DFT results

* Ca2HfZrSbP3 (space group No. 6), ε_biax = +0.5% in the (001) plane: r²SCAN longest Hf–X distance (X = first-shell neighbor) 2.887 Å, strain along the (001) plane normal -0.392 %